Simulation summary

compound & space group & system & functional & result & measured \\
\hline
P$_3$O$_4$F$_5$ & Cmc2$_1$, No. 36 & - & r²SCAN+D4 & formation enthalpy -2.39 eV per atom & - \\
BaNaSb & Pnma, No. 62 & - & r²SCAN+rVV10 & mean atomic volume 34.5 Å^3/atom & - \\
Cs2NiSb2 & Cmcm & - & HISS & calculated electronic band gap at the HISS level 1.54 eV; calculated E$_g$^dir − E$_g$ (HISS) 0.22 eV & - \\
FeCsF$_4$ & P4/mmm, No. 123 & transition: Néel & PBE force theorem & force-theorem Weiss temperature -832 K; width of the magnon spectrum from force-theorem calculations 116 meV; magnon velocity from the magnetic force theorem 49.0 km s⁻¹ & FeCsF4 (α): Curie-Weiss temperature -390 K (high-temperature fit) \\
Cs2SrHgBr6 & Fm-3m & - & r²SCAN+rVV10 & formation enthalpy -1.70 eV per atom & - \\
FeF$_3$ & C2, No. 5 & - & r²SCAN+U & formation enthalpy -2.58 eV per atom & FeF3 (trigonal, R-3c): formation enthalpy -1042 kJ/mol \\
Y(SeH)Se & P21/m & - & DFT-r2SCAN & formation enthalpy -1.35 eV per atom & - \\
RbNaCu2O4 & Cmmm & - & r²SCAN+rVV10 & formation enthalpy -1.12 eV per atom & - \\
MnV$_3$O$_{12}$H$_{12}$ & Pc, No. 7 & - & r²SCAN+U+rVV10 & theoretical density 2.97 g cm⁻³; ΔE vs. competing phases 37 meV atom⁻¹ & - \\
RbYTeS & P-3m1 & - & r²SCAN+rVV10 & magnetic moment per atom 0.00 μ_B/atom & - \\
U$_2$Ca$_2$Na$_{13}$P$_3$ & R$\bar{3}$m, No. 166 & compare: mixture & DFT-PBE & DFT-PBE atomic volume 34.35 Å^3/atom; formation energy (DFT-PBE) -0.316 eV per atom; max. atomic moment μ$_{max}$ (PBE) 1.76 μB & - \\
As$_2$I$_4$·H$_2$O & P1, No. 1 & - & r²SCAN+D4 & theoretical density 4.03 g cm⁻³; ΔE vs. competing phases 58 meV atom⁻¹ & - \\